Simulation summary

Q: What does PBE0 give for tetragonal PbTiO3 (lead(II) titanate) [P4mm]?
A: The theoretical smallest direct gap is 3.910 eV.

Q: What does DFT-PBE give for rhombohedral intermetallic MgSnBi2 [R3m]?
A: The cell volume per atom is 38.2 A^3/atom.

Q: What does DFT-PBE give for cubic sodium monosulfide (biaxially strained by +0.8% in the (001) plane)?
A: The frequency of the lowest Γ-point optical mode (negative values denote imaginary frequencies) is 179.7 cm^-1.

Q: What does MACE-MPA-0 (machine-learned potential) give for monoclinic Cd5Zn5S2Te8 [Cm] (biaxially strained by -1% in the (100) plane)?
A: The cell volume per atom is 30.7 A^3/atom.

Task: estimate the DFT-r2SCAN result for trigonal intermetallic HfZrTi2W8 [P3m1] (biaxially strained by +1.2% in the (0001) plane).
Answer: cell volume per atom 18.0 A^3/atom

Task: estimate the GFN1-xTB (tight binding) result for R8 germanium.
Answer: density of states within about 0.2 eV of the Fermi energy 0.089 states/eV per atom

Q: What does GW (G₀W₀@PBE) give for tetragonal ScTaO4 (scandium orthotantalate) [P-4m2] (at a pressure of 4 GPa)?
A: The theoretical smallest direct gap is 4.303 eV.

Q: What does DFT-PBE give for Sn3GeO4 [Cm] (at 1 GPa)?
A: The theoretical energy band gap is 1.28 eV.

Q: What does DFT-PBE give for cubic La2FeAlO6 (lanthanum iron aluminum oxide) [Fm-3m]?
A: The net magnetization is 0.47 μ_B/atom.

Task: estimate the DFT (LDA) result for hexagonal MoN (molybdenum mononitride) [P6_3mc] (initial structure: wurtzite) (remark: doubtful: it includes the strain energy of another functional's geometry).
Answer: E_form -0.53 eV per atom
When MoN (phase not stated) is measured, the formation enthalpy is -70 kJ/mol.

Q: What does vdW-DF-C09 give for rhombohedral MgGeN2 (magnesium germanium nitride) [R-3m] (biaxially strained by +2% in the (0001) plane, cell otherwise fixed)?
A: The frequency of the lowest Γ-point optical mode (negative values denote imaginary frequencies) is 211.5 cm^-1.

Task: estimate the DFT-PBEsol result for trigonal TaV2N3 (tantalum vanadium nitride) [P-3m1].
Answer: cell volume per atom 9.2 A^3/atom